Simulation summary

compound  space group  method  energy of mixing from PbHgS2 and PbHgSe2 in the P3m1 structure [meV/atom]
Pb2Hg2SeS3  P3m1  hybrid DFT (HSE06)  3.940